Crystal; Symmetry; Functional; B0 [GPa]; measured
cubic RbKNiF6; F-43m; SevenNet-l3i5 (machine-learned potential); 19; -
orthorhombic CeLaAl2Si2; Imm2; PET-OMat-S (machine-learned potential); 76; -
orthorhombic RhIrO4; Cmmm; SevenNet-0 (machine-learned potential); 248; -
orthorhombic Ti2GaAl; Pmmm; PET-OMAD-S (machine-learned potential); 114; -
monoclinic Cd2Hg3ZnSe6; Cm; PET-MAD-S 1.6 (machine-learned potential); 49; -
Ba3SrZr4O12; Pm; SevenNet-l3i5 (machine-learned potential); 142; -
GaAl3InSb5; Cm; PET-OMAD-S (machine-learned potential); 49; -
cubic Na4Cl3F; Pm-3m; DFT-PBE; 26; -
fcc Cu; -; EAM (force field); 138; bulk modulus 140 GPa (293 K, soft)
Y3Sb2As; Immm; SevenNet-l3i5 (machine-learned potential); 65; -
rhombohedral CaAl2SnO6; R-3; DFT-PBEsol; 121; -
Hf3SnC4; P-43m; DFT-PBE; 144; -
tetragonal HfZrGeSiO8; I-4; MACE-MPA-0+D3(BJ) (machine-learned potential); 225; -
orthorhombic Sn9Pb3O16; C222; DFT (r2SCAN); 55; -
GaAl4Sb5; R3m; DFT-PBEsol; 53; -
cubic CdS; F-43m; DFT-PBE; 63; CdS (wurtzite, P63mc): bulk modulus 62 GPa (298 K)
InGa3Al2P6; P1; PET-OMAD-S (machine-learned potential); 77; -
rhombohedral ScInAl2O6; R3; DFT-PBEsol; 204; -
triclinic HfZrSn2O8; P-1; SevenNet-l3i5 (machine-learned potential); 190; -
tetragonal ZnCdO2; P-4m2; DFT-PBE; 109; -
orthorhombic Ti2HfCN2; Imm2; PET-MAD-S 1.6 (machine-learned potential); 244; -
tetragonal Fe2Co3Ni3; P4mm; SevenNet-0 (machine-learned potential); 153; -
rhombohedral ScGaAl2O6; R3; MACE-MPA-0+D3(BJ) (machine-learned potential); 211; -
tetragonal In2SbAs; P-4m2; PET-OMat-S (machine-learned potential); 44; -